{"formula": "SrAlGeH", "sg": "P3m1", "xc": "DD-RSH-CAM with spin-orbit coupling", "calculated excess of the least direct gap over the band gap by DD-RSH-CAM [eV]": 0.63}
{"formula": "cristobalite-type BPO4", "sg": "I-4", "xc": "DD-RSH-CAM", "calculated excess of the least direct gap over the band gap by DD-RSH-CAM [eV]": 0.26}
{"formula": "Al5In3Be4S16", "sg": "P-4", "xc": "DD-RSH-CAM with spin-orbit coupling", "calculated excess of the least direct gap over the band gap by DD-RSH-CAM [eV]": 0.00}
{"formula": "Al2LiNaSe4", "sg": "I-4", "xc": "DD-RSH-CAM with spin-orbit coupling", "calculated excess of the least direct gap over the band gap by DD-RSH-CAM [eV]": 0.00}
{"formula": "LaTlO2", "sg": "R-3m", "xc": "DD-RSH-CAM with spin-orbit coupling", "calculated excess of the least direct gap over the band gap by DD-RSH-CAM [eV]": 0.09}
{"formula": "LiNa5SbP", "sg": "P-6m2", "xc": "DD-RSH-CAM with spin-orbit coupling", "calculated excess of the least direct gap over the band gap by DD-RSH-CAM [eV]": 0.00}
{"formula": "HgNa4As2", "sg": "Immm", "xc": "DD-RSH-CAM with spin-orbit coupling", "calculated excess of the least direct gap over the band gap by DD-RSH-CAM [eV]": 0.37}
{"formula": "Al2BaSe2S2", "sg": "C2", "xc": "DD-RSH-CAM with spin-orbit coupling", "calculated excess of the least direct gap over the band gap by DD-RSH-CAM [eV]": 0.00}
{"formula": "anhydrite (calcium sulfate)", "sg": "Cmcm", "xc": "DD-RSH-CAM", "calculated excess of the least direct gap over the band gap by DD-RSH-CAM [eV]": 0.51}
{"formula": "TlK2Cl3", "sg": "Cmmm", "xc": "DD-RSH-CAM with spin-orbit coupling", "calculated excess of the least direct gap over the band gap by DD-RSH-CAM [eV]": 0.00}
{"formula": "Ag3CsSe2", "sg": "C2/m", "xc": "DD-RSH-CAM with spin-orbit coupling", "calculated excess of the least direct gap over the band gap by DD-RSH-CAM [eV]": 0.00}
{"formula": "ordered K0.25Na0.75H", "sg": "Pm-3m", "xc": "DD-RSH-CAM", "calculated excess of the least direct gap over the band gap by DD-RSH-CAM [eV]": 0.64}
{"formula": "Ca2CN2I2", "sg": "C2/m", "xc": "DD-RSH-CAM with spin-orbit coupling", "calculated excess of the least direct gap over the band gap by DD-RSH-CAM [eV]": 0.00}
{"formula": "MgAl2S4", "sg": "I-4", "xc": "DD-RSH-CAM", "calculated excess of the least direct gap over the band gap by DD-RSH-CAM [eV]": 0.09}
{"formula": "dichlorine monoxide", "sg": "I41/amd", "xc": "DD-RSH-CAM", "calculated excess of the least direct gap over the band gap by DD-RSH-CAM [eV]": 0.10}
{"formula": "N2H8I4", "sg": "C2/m", "xc": "DD-RSH-CAM with spin-orbit coupling", "calculated excess of the least direct gap over the band gap by DD-RSH-CAM [eV]": 0.03}